According to rev-vdW-DF2//r2SCAN+rVV10, the reaction AlMe2(OiPr) → AlMe(OiPr)* + Me* (AlMe2(OiPr) = isopropoxodimethylaluminium) at a full inhibitor layer of butanethiol (bound by BuSH → C4H9S* + ½ H2; 6.1 per nm²) on bare W(110) (1.48 nm² cell) (remark: not checked against measurements; a higher saddle may lie on the way; from a constrained structure, not a true saddle; the inhibitors move aside, over an unknown barrier) has a TS energy relative to separated reactants of 3.15 eV, a ΔE‡ (from the adsorbed state) of 3.48 eV and a transition-state energy difference between the inhibited and uninhibited surfaces (inhibited − uninhibited, each at its best site) of 5.71 eV.
At the rev-vdW-DF2//r2SCAN+rVV10 level, the reaction O-H* + SiCl4 → O-SiCl3* + HCl on amorphous HfO2 with 6.7 OH/nm² (1.19 nm² supercell) (remark: not checked against measurements; one patch of a glass that a learned potential made) shows a ΔE_rxn (separated reactants → adsorbed products) of -1.00 eV, a reaction energy from the separated reactants to the separated products of -0.73 eV and a desorption energy E_des of the gas-phase product of 0.27 eV.
At the optB88-vdW//r2SCAN+rVV10 level, the reaction O-[C3H9Si]* + NiCp2 → O-Ni(C5H5)* + [C3H9Si]C5H5 (NiCp2 = bis(cyclopentadienyl)nickel) at a full inhibitor layer of (dimethylamino)trimethylsilane (bound by SiMe3(NMe2) + H* → SiC3H9* + C2H7N; 2.8 per nm²), less one molecule per cell, on amorphous SiO2 with 4.1 OH/nm² (1.45 nm² supercell) (remark: not checked against measurements; includes a rearrangement of the surface; one patch of a glass that a learned potential made; the slab has a lower form) shows a reaction energy from the separated reactants to the separated products of 1.76 eV.
According to transition-state theory on r2SCAN+rVV10, tetrakis(tert-butoxo)hafnium adsorbed on ruthenium (0001) surface with an ordered (2×2) oxygen adlayer in hcp hollows at 1/4 monolayer coverage (1.76 nm² supercell) (remark: not checked against measurements; includes a rearrangement of the surface) has an Arrhenius desorption activation energy of the intact molecule at 250 °C of 2.26 eV, a log10 of the pre-exponential for desorption of the adsorbed molecule without reaction, in s⁻¹, at 250 °C of 23.9, a log10 of the rate coefficient for molecular desorption in s⁻¹ at 150 °C of -3.1, a log10 of the rate coefficient for molecular desorption in s⁻¹ at 250 °C of 2.1, a log10 of the rate coefficient for molecular desorption in s⁻¹ at 350 °C of 5.6 and a log10 of the rate coefficient for molecular desorption in s⁻¹ at 450 °C of 8.1.
At the r2SCAN+rVV10 level, the reaction Ru(EtCp)(NC4H4) → C11H12NRu* + H* (by C-H scission; Ru(EtCp)(NC4H4) = (ethylcyclopentadienyl)(pyrrolyl)ruthenium) at a full inhibitor layer of aniline (bound by aniline → C6H6N* + ½ H2; 5.4 per nm²), less one molecule per cell, on bare Cu(111) (1.48 nm² cell) shows a Bader charge of the reacting Cu atom at the transition state of 0.05 e, a Bader charge of the reacting C atom at the transition state of -0.35 e and a Bader charge of the reacting H atom at the transition state of -0.06 e.
According to rev-vdW-DF2//r2SCAN+rVV10, the reaction [CH3O3S]* + MoO2Cl2 → Cl* + [CH3O3S]MoO2Cl* at a full inhibitor layer of methanesulfonic acid (bound by MeSO3H → CH3SO3* + ½ H2; 5.6 per nm²) on clean TiN(100) (1.78 nm² supercell) (remark: not checked against measurements; from a constrained structure, not a true saddle) has a TS energy relative to separated reactants of 4.28 eV.
According to r2SCAN+rVV10, the reaction [C4H9S]* + MoO2Cl2 → Cl* + [C4H9S]MoO2Cl* at a full inhibitor layer of butanethiol (bound by BuSH → C4H9S* + ½ H2; 5.9 per nm²), less one molecule per cell, on bare (110) face of molybdenum (1.54 nm² supercell) (remark: not checked against measurements) has a ΔE_rxn (separated reactants → adsorbed products) of -3.33 eV and a reaction energy from the separated reactants to the separated products of 1.26 eV.
According to ωB97M-V//r2SCAN+rVV10, tricarbonyl(trimethylenemethane)ruthenium adsorbed on a full inhibitor layer of pivalic acid (bound by tBuCOOH + NH2* → C5H9O2* + NH3; 3.4 per nm²) on amorphous Si3N4 film surface with NH2 and NH site densities of 4.3 and 4.3 nm⁻², respectively (1.16 nm² supercell) (remark: not checked against measurements; one patch of a glass that a learned potential made; the slab has a lower form) has an adsorption energy for molecular (undissociated) adsorption, negative if favourable of -0.49 eV.